magnesium chromium nitride Mg₃CrN₃ [#63]; r2SCAN meta-GGA; density: 3.41 g/cm³
Au3GaSn2 [I4/mmm]; r2SCAN meta-GGA (remark: elastically unstable); density: 11.4 g/cm³